{"formula": "wurtzite AlN", "sg": "P63mc", "case": "Fe on Al's site, charge 0, spin 5/2, about C3v symmetry, nucleus: Al with 4 N at 1.88 to 1.90 Å, 3.12 Å from the atom with the most spin, mean of 9 alike", "xc": "r2SCAN on HSE06 geometries", "remark": "the isotropic part lacks core polarization", "isotropic hyperfine parameter a for ²⁷Al [MHz]": 3.09, "²⁷Al dipolar hyperfine coupling b (A∥ = a_iso + 2b) [MHz]": 0.71}